HSE06 ΔSCF on r2SCAN+rVV10 geometries gives a surface Zn atom (bonded to 4 O; 1.4 Å below the adsorbate-free surface's top heavy atom) beside intact adsorbed SiMe3(NMe2) on hydroxylated wurtzite ZnO(0001) with a bridging OH density of 5.6 × 10¹⁴ cm⁻² (coverage 0.92 per nm²) (remark: its lab check passed, but had no case like this; the slab has an unscreened polarization field; the slab's own field lowers the top's lines by roughly 0.2 eV against the substrate's; a bond of the surface opens) a Zn 2p3/2 core-level shift with respect to the substrate line of 0.68 eV.